First-principles data

crystal, symmetry, theory, remark, enthalpy of mixing ΔH_mix from the Pmm2 end members In4PSb3 and In4PAs3 [meV atom⁻¹]
orthorhombic In4PSbAs2, "Pmm2, #25", PW91, doubtful: it includes the strain energy of another functional's geometry, 6.212